At the rev-vdW-DF2 level, rhombohedral SnPbS2 [#160] shows a hole mass (harmonic mean over directions) of 0.358 m_e.
According to r2SCAN+rVV10, Cr3Si-type V3Ge (ε_biax = -1.5% in the (001) plane) has a computed band gap of 0.00 eV. In experiments on unstrained V3Ge (A15, Pm-3n), the band gap is 0 eV (a metal, no gap).
According to DFT (PBE), hexagonal RuWSi [#189] (remark: doubtful: the average over energy may be far from the value at the Fermi level itself, and can even change the other way) has a density of states within about 0.2 eV of the Fermi level of 0.939 states/eV per atom.
According to WC, hexagonal zirconium nitride [#187] has a density of states within about 0.2 eV of the Fermi level of 0.749 states/eV per atom, a mean Fermi velocity of 3.196 10⁵ m/s, a shear modulus (Hill average) of 127.1 GPa, a Young's modulus (Hill average) of 324.5 GPa, an elastic constant C11 of 435.6 GPa and an elastic constant C12 of 157.0 GPa. In the lab, ZrN (Fm-3m) shows a shear modulus of 160 GPa. In the lab, ZrN (fcc, Fm-3m) shows a Young's modulus of 510 GPa.
At the DFT (PBE) level, monoclinic SnSi5Ge6 [#5] (ε_biax = -2% in the (010) plane) shows a volume of 22.7 Å³ per atom.
At the DFT (PBEsol) level, hexagonal NbFeS4 [#187] shows a magnetic moment of 0.22 μB per atom.
According to DFT-LDA, monoclinic GaAlIn3Y3N8 [#8] has a shortest distance from Al to its first shell of neighbours of 2.058 Å and a longest distance from Al to its first shell of neighbours of 2.227 Å.
According to PBE+D3(BJ), hexagonal ordered AlSe0.5S0.5 [#187] (remark: without LO-TO splitting) has a highest zone-center phonon of 483 cm⁻¹.